Simulation summary

GaCrV2O6 (R3), start: HSE06 by G₀W₀@HSE06 → band gap by G0W0 from HSE06 2.99 eV, least direct gap within one spin by G0W0 from HSE06 3.01 eV, splitting of the conduction edge between the spins by G0W0 from HSE06 0.79 eV, splitting of the valence edge between the spins by G0W0 from HSE06 1.27 eV
KCuCl2 (C2/m) by r²SCAN+rVV10 → lowest optical vibration at Γ 74 cm⁻¹, highest vibration at Γ, with the longitudinal shift 400 cm⁻¹
ErAl3C3 (P63/mmc), species: H2O O2 by r²SCAN → energy given off on taking up H2O 3.49 eV per molecule, mass that the first step takes up as H2O 25.4 %, energy given off on taking up O2 10.67 eV per molecule, mass that the first step takes up as O2 22.5 %
AcNbO4 (I41/a) by r²SCAN → shear modulus 36 GPa, Young's modulus 98 GPa
PtBi2 (I4/mmm) by GGA-PBE → density 13.17 g/cm³, energy above competing phases 129 meV/atom, cohesive energy 3.65 eV/atom, states at Fermi level 0.50 per eV per atom; vs measured: PtBi2 (pyrite, Pa-3): density 13.526 g/cm³ (298 K)
Tl2BaSiS4 (I-42m) by GGA-PBE → formation energy -0.95 eV per atom
Sr2CoGa2O7 (P-421m) by HSE06 → theoretical band gap 2.69 eV
Zr3Cu4Cd (P4/mmm) by r²SCAN → magnetic moment 0.00 μB per atom